Relaxed structures from a DFT study of the aqueous cleavage of the Si-O bond of SiF3-OSiH3 (a cluster model of SiO2) by H3PO4; 1 further explicit water

They can include metastable forms and fragments. Learned potentials proposed many of the starting structures.

The reactants' complex (3 F, 8 H, 6 O, 1 P and 2 Si atoms, singlet), relaxed in B3LYP-D4 in a continuum of water:
20
pbc="F F F"
F 0.636 1.305 -1.267
Si -0.319 0.383 -2.142
F -0.131 0.97 -3.615
F -1.834 0.714 -1.812
O 0.072 -1.147 -2.209
Si 0.281 -2.616 -1.45
O -0.435 1.247 2.27
P -0.06 -0.135 1.663
O -0.722 -0.522 0.401
O -0.425 -1.187 2.787
O 1.525 -0.065 1.571
O -0.238 3.307 0.754
H 0.777 -3.524 -2.508
H 1.298 -2.495 -0.385
H -1.008 -3.109 -0.928
H -0.364 2.065 1.654
H 1.943 -0.82 1.119
H -0.006 -1.047 3.655
H 0.118 2.998 -0.096
H -1.109 3.679 0.54

The products' complex (3 F, 8 H, 6 O, 1 P and 2 Si atoms, singlet), relaxed in B3LYP-D4 in a continuum of water:
20
pbc="F F F"
F -0.255 -0.129 2.303
Si -1.216 -1.124 1.544
F -2.433 -0.3 0.965
F -1.799 -2.121 2.622
O -0.2 1.143 -0.561
Si -1.126 2.508 -0.332
O 1.736 -1.883 -0.766
P 0.221 -2.172 -1.012
O -0.399 -1.047 -1.901
O -0.018 -3.522 -1.533
O -0.454 -1.965 0.43
O 2.286 0.501 0.211
H -1.362 2.733 1.114
H -2.401 2.248 -1.033
H -0.447 3.693 -0.909
H 1.985 -0.981 -0.387
H -0.362 -0.119 -1.491
H 3.044 0.949 -0.2
H 0.734 1.081 -0.23
H 2.465 0.506 1.166

An intermediate (3 F, 8 H, 6 O, 1 P and 2 Si atoms, singlet), relaxed in B3LYP-D4 in a continuum of water:
20
pbc="F F F"
F 2.146 0.227 0.34
Si 0.823 0.927 0.99
F 1.443 0.707 2.532
F 0.823 2.534 1.189
O -0.517 0.002 1.31
Si -0.981 -0.82 2.698
O 0.238 1.23 -0.697
P -0.7 0.644 -1.734
O -1.831 -0.144 -0.996
O 0.015 -0.224 -2.775
O -1.37 1.742 -2.618
O 2.007 -1.5 -1.964
H -1.178 0.13 3.813
H -2.263 -1.467 2.343
H 0.028 -1.843 3.049
H -1.976 2.356 -2.163
H -1.59 -0.245 -0.034
H 0.839 -0.798 -2.443
H 1.788 -2.411 -1.705
H 2.255 -1.048 -1.135

An intermediate (3 F, 8 H, 6 O, 1 P and 2 Si atoms, singlet), relaxed in B3LYP-D4 in a continuum of water:
20
pbc="F F F"
F 0.747 -2.358 1.229
Si 0.496 -1.279 -0.017
F -0.162 -2.482 -0.984
F 2.025 -1.423 -0.634
O -0.037 -0.047 -1.123
Si -0.447 -0.184 -2.725
O 1.721 2.334 2.006
P 0.571 1.412 1.504
O 1.054 0.03 1.134
O -0.342 1.436 2.77
O -0.152 2.047 0.289
O -1.28 -1.036 0.828
H -1.768 -0.837 -2.885
H 0.58 -0.941 -3.477
H -0.525 1.202 -3.246
H 2.416 2.557 1.36
H -0.2 1.336 -0.453
H -1.123 0.853 2.734
H -1.539 -1.731 1.458
H -2.035 -0.891 0.232

An intermediate (3 F, 8 H, 6 O, 1 P and 2 Si atoms, singlet), relaxed in B3LYP-D4 in a continuum of water:
20
pbc="F F F"
F 2.059 -0.924 -0.38
Si 0.489 -1.258 0.019
F 0.217 -2.288 -1.263
F 0.861 -2.49 1.059
O -0.099 0.09 -1.137
Si -0.665 -0.068 -2.738
O 2.076 1.557 2.078
P 0.614 1.412 1.514
O 0.429 -0.104 1.336
O -0.273 1.879 2.733
O 0.338 2.164 0.252
O -1.378 -1.527 0.416
H -1.854 -0.939 -2.732
H 0.413 -0.605 -3.588
H -1.012 1.315 -3.125
H 2.377 2.466 2.257
H 0.025 1.032 -0.748
H -1.218 2.011 2.535
H -1.656 -1.326 1.328
H -1.746 -2.397 0.183

An intermediate (3 F, 8 H, 6 O, 1 P and 2 Si atoms, singlet), relaxed in B3LYP-D4 in a continuum of water:
20
pbc="F F F"
F -3.08 -0.9 1.39
Si -1.536 -0.385 1.143
F -0.944 -1.458 2.204
F -1.892 1.14 1.533
O 0.252 0.193 1.029
Si 1.666 -0.564 1.636
O -1.555 -0.756 -0.464
P -0.861 -0.849 -1.863
O -1.618 -1.657 -2.832
O 0.564 -1.42 -1.469
O -0.669 0.617 -2.392
O 0.575 2.178 -0.586
H 1.678 -0.399 3.101
H 2.768 0.182 0.996
H 1.658 -1.983 1.245
H -0.181 1.252 -1.796
H 0.404 1.024 0.455
H 1.143 -1.639 -2.221
H 0.127 3.006 -0.343
H 1.5 2.416 -0.766

An intermediate (3 F, 8 H, 6 O, 1 P and 2 Si atoms, singlet), relaxed in B3LYP-D4 in a continuum of water:
20
pbc="F F F"
F -2.329 1.412 -0.279
Si -1.322 0.176 -0.758
F -2.418 -1.032 -0.423
F -1.783 0.324 -2.357
O -0.017 1.578 -1.027
Si 1.66 1.373 -1.313
O -0.985 -1.562 2.897
P -0.03 -0.914 1.846
O -0.698 0.128 0.976
O 0.618 -1.997 0.953
O 1.009 -0.276 2.82
O 0.001 -0.891 -1.173
H 1.859 0.729 -2.622
H 2.245 0.607 -0.198
H 2.171 2.761 -1.323
H -1.751 -2.048 2.539
H 1.747 0.203 2.4
H 0.469 -1.714 -0.048
H -0.087 -1.333 -2.03
H -0.359 2.478 -0.881
